Computed values

## Au2Al [#36]
HSE results
near-Fermi-level density of states (DOS, window half-width ≈ 0.4 eV): 0.255 states/eV per atom

## Y2ZrN3 [#139]
HSE results
near-Fermi-level density of states (DOS, window half-width ≈ 0.4 eV): 0.158 states/eV per atom

## MgZr4Se8 [#12]
GGA-PBEsol results
near-Fermi-level density of states (DOS, window half-width ≈ 0.4 eV): 0.372 states/eV per atom

## Ba2PtCuSb2 [#187], tin-on-antimony substitution (next to 3 Pt), 1 in 8
r²SCAN+rVV10+SOC results
near-Fermi-level density of states (DOS, window half-width ≈ 0.4 eV): 0.385 states/eV per atom

## Ru3PtAl4 [#166], neutral aluminum-on-ruthenium antisite (8-fold site), 32-atom cell
HSE results
near-Fermi-level density of states (DOS, window half-width ≈ 0.4 eV): 0.140 states/eV per atom

## Ta3Fe8Sn [#160]
GGA-PBEsol results
near-Fermi-level density of states (DOS, window half-width ≈ 0.4 eV): 1.024 states/eV per atom
spin polarization P close to the Fermi level: -20.67 %
maximum site-projected spin moment: 1.658 μ_B

## La3RhIn4 [Im-3m]
BEEF-vdW results
near-Fermi-level density of states (DOS, window half-width ≈ 0.4 eV): 1.161 states/eV per atom
highest phonon frequency at q = 0 for the cell used in the calculation: 149.0 cm⁻¹

## ScRuRh2B [P4/mmm]
HSE results
near-Fermi-level density of states (DOS, window half-width ≈ 0.4 eV): 0.377 states/eV per atom

## Fe4IrCoGe2 [#115], silicon-on-germanium substitution, 1 in 8
r²SCAN results
near-Fermi-level density of states (DOS, window half-width ≈ 0.4 eV): 0.547 states/eV per atom
spin polarization P close to the Fermi level: -26.00 %
total spin moment m_s of the cell: 45.28 μ_B
maximum site-projected spin moment: 2.970 μ_B

## NbNi [#129]
HSE results
near-Fermi-level density of states (DOS, window half-width ≈ 0.4 eV): 0.511 states/eV per atom

## B2 ruthenium aluminide [#221], beryllium-on-ruthenium substitution, 1 in 16
DFT-LDA results
near-Fermi-level density of states (DOS, window half-width ≈ 0.4 eV): 0.701 states/eV per atom

## Co7Pd3 [#187], iron-on-cobalt substitution (site 3 of 4), 14.3% Fe
r²SCAN+rVV10 results
near-Fermi-level density of states (DOS, window half-width ≈ 0.4 eV): 0.808 states/eV per atom
spin polarization P close to the Fermi level: -66.03 %
total spin moment m_s of the cell: 14.7 μ_B
maximum site-projected spin moment: 3.074 μ_B

## V2W [#194]
GGA-PBEsol results
near-Fermi-level density of states (DOS, window half-width ≈ 0.4 eV): 0.819 states/eV per atom

## ordered Sr0.5Ca0.5CuP [#164], neutral calcium-on-copper antisite, 24-atom cell
GGA-PBEsol results
near-Fermi-level density of states (DOS, window half-width ≈ 0.4 eV): 0.311 states/eV per atom

## Sr2AuIn6 [#147], neutral vacant strontium site, 27-atom cell
HSE results
near-Fermi-level density of states (DOS, window half-width ≈ 0.4 eV): 0.421 states/eV per atom

## Zr2ZnAl [I4/mmm], Ga substituting for Al, 1 in 8
TM results
near-Fermi-level density of states (DOS, window half-width ≈ 0.4 eV): 0.734 states/eV per atom

## ordered Ta0.5Nb0.5MoC [#156]
BLYP results
near-Fermi-level density of states (DOS, window half-width ≈ 0.4 eV): 0.401 states/eV per atom

## Ti3Sn [#221], lanthanum-on-titanium substitution, 1 in 24
r²SCAN results
near-Fermi-level density of states (DOS, window half-width ≈ 0.4 eV): 1.298 states/eV per atom

## Ca3ZnN [Pm-3m], P substituting for N, 1 in 8
DFT-LDA results
near-Fermi-level density of states (DOS, window half-width ≈ 0.4 eV): 0.685 states/eV per atom

## Ga6Al2N5P3 [#8], neutral copper in an interstitial position, 32-atom cell
BEEF-vdW results
near-Fermi-level density of states (DOS, window half-width ≈ 0.4 eV): 0.085 states/eV per atom

## Ge2Si5C [Amm2], neutral Si vacancy (site 3 of 4), 32-atom cell
GFN1-xTB (tight binding) results
near-Fermi-level density of states (DOS, window half-width ≈ 0.4 eV): 0.237 states/eV per atom

## Ag5Al7 [P2/m], Si substituting for Al (next to 7 Ag and 5 Al), 1 in 14
TM results
near-Fermi-level density of states (DOS, window half-width ≈ 0.4 eV): 0.327 states/eV per atom

## Ta2Mo3 [#123]
rMS-RPBEl results
near-Fermi-level density of states (DOS, window half-width ≈ 0.4 eV): 0.612 states/eV per atom

## 1T-vanadium diselenide, phosphorus-on-selenium substitution, 1 in 18
r²SCAN+D3(BJ) results
near-Fermi-level density of states (DOS, window half-width ≈ 0.4 eV): 0.509 states/eV per atom
spin polarization P close to the Fermi level: 67.56 %
total spin moment m_s of the cell: 8.918 μ_B
maximum site-projected spin moment: 1.285 μ_B